1. isolated Y atom on suspended single-layer h-BN containing a hexavacancy whose 6 edge atoms are each passivated by one H: RPBE on r2SCAN+rVV10 geometries (remark: not checked against measurements; assumes that the spin changes freely) through-sheet diffusion barrier from where the atom lands 0.61 eV